We ran r2SCAN on r2SCAN+rVV10 geometries on a Cl atom (in Cl4Ta; bonded to Ta; one of 2 alike) of the adsorbed product of the step O-H* + TaCl5 → O-TaCl4* + HCl on amorphous HfO2 with a surface OH density of 6.7 nm⁻² (θ = 0.84 nm⁻²) (remark: one small patch, and a learned potential made the glass; the product may have lower forms) and found that its ground-state partial charge on Cl from Bader analysis is -0.53 e, its Bader charge of Cl with the core hole (hole charge included) is 0.12 e, its extra electrons in the adsorbate's Bader volumes with the core hole relative to the ground state (overestimate of charge transfer) is 0.24 and its range (max − min) of Cl 2p3/2 shifts over like atoms in the initial-state approximation is 0.06 eV.

We ran r2SCAN on r2SCAN+rVV10 geometries on a Cl atom (in CH3AlCl; bonded to Al, and to Zr of the surface; accepting an H bond from O) of the adsorbed product of the step O-H* + AlMe2Cl → O-AlMeCl* + CH4 on surface-hydroxylated m-ZrO2(001) (7.5 OH_br/nm²) (θ = 0.93 nm⁻²) (remark: the product may have lower forms) and found that its ground-state partial charge on Cl from Bader analysis is -0.78 e, its Bader charge of Cl with the core hole (hole charge included) is -0.02 e and its extra electrons in the adsorbate's Bader volumes with the core hole relative to the ground state (overestimate of charge transfer) is 0.20.

When a Cl atom (bonded to Si of the surface) of reacted BCl3 (split into CH3BCl2 (with CH3 from the slab, with no bond to the surface) and Cl (on Si)) on amorphous SiO2 with 2.1 OSiMe3 and 2.1 OH per nm² (coverage 0.69 per nm²) is calculated with r2SCAN on r2SCAN+rVV10 geometries (remark: one small patch, and a learned potential made the glass; the surface is metastable, as it has a lower form; other products may be lower), the ground-state partial charge on Cl from Bader analysis is -0.78 e, the Bader charge of Cl with the core hole (hole charge included) is 0.01 e and the extra electrons in the adsorbate's Bader volumes with the core hole relative to the ground state (overestimate of charge transfer) is 0.20.

When a Cl atom (bonded to Al of the surface; accepting an H bond from N) of reacted BCl3 (split into BCl2F (with F from the slab, with no bond to the surface) and Cl (on Al)) on AlN(10-10), with one F on each top Al and one H on each top N (coverage 1.08 per nm²) is calculated with r2SCAN on r2SCAN+rVV10 geometries (remark: other products may be lower), the ground-state partial charge on Cl from Bader analysis is -0.79 e, the Bader charge of Cl with the core hole (hole charge included) is 0.02 e and the extra electrons in the adsorbate's Bader volumes with the core hole relative to the ground state (overestimate of charge transfer) is 0.16.